Calculated properties

Calculations on ordered Ga0.5Al0.5As (space group Pmc21, no. 26) with hybrid DFT (HSE06) yield a computed band gap of 1.8 eV.
With hybrid DFT (HSE06), we obtain for Na3AsS4 (space group Pmn21) (on the lattice of Ag3AsS4) a computed band gap of 3.1 eV.
With optB88-vdW, we obtain for Cu2MgI4 (space group Cmmm, no. 65) a computed band gap of 0.0 eV.
Calculations on Ge3Si2C (space group P3m1, no. 156) (at 8 GPa) with hybrid DFT (HSE06) yield a computed band gap of 0.0 eV.